Crystal; System; Functional; Remark; E_b (positive if bound) vs. interstitial F 4.2 Å into amorphous Al2O3, E_F at the valence band maximum of amorphous InGaZnO4 [eV]; E_b (positive if bound) vs. interstitial F 4.2 Å into amorphous Al2O3, E_F at mid-gap of amorphous InGaZnO4 [eV]; Binding energy (positive if bound) relative to interstitial F 4.2 Å into the amorphous Al2O3, Fermi level at the CBM of amorphous InGaZnO4 [eV]
O vacancy with added F near the amorphous Al2O3/amorphous InGaZnO4 interface; in the amorphous Al2O3, 2.0 Å away from interface 2; DFT-HSE06; "one site in one model; a lower structure may be missing; not checked against measurements"; 1.59; 1.59; 1.59